Formula  Space group  Method  Result
intermetallic Ni3In2  No. 164  LDA  density of states within about 0.2 eV of the Fermi level 0.820 states/eV per atom
lanthanum scandium oxide LaScO  No. 129  PBEsol  density of states within about 0.2 eV of the Fermi level 1.253 states/eV per atom; shear modulus (Hill average) 20.39 GPa; Young's modulus (Hill average) 54.18 GPa; elastic constant C11 88.16 GPa; elastic constant C12 45.09 GPa; elastic constant C13 31.98 GPa